DFT results

We ran r2SCAN on the 18 non-hydroxyl O atoms (those within 4 Å of the defect) at an O vacancy holding two H (charge +2; as one H on metal and a hydroxyl; the missing O was bonded to 2 In and 1 Ga; nearest metals Ga at 1.8 Å, In at 2.1 Å, In at 3.0 Å, Ga at 3.7 Å and Ga at 3.7 Å) in InGaZnO4 in the amorphous state (remark: not checked against measurements; a learned potential made the glass; without the cell's charged background, about 0.2 eV higher per unit of positive charge) and found that its initial-state ⟨E_B(defect) − E_B(no defect)⟩ for the O 1s level of the same atoms is 0.18 eV.